DFT results

1. trigonal MgLaNi₂P₂ [P3̄m1]: MACE-MPA-0 (machine-learned potential) volume 16.5 Å³ per atom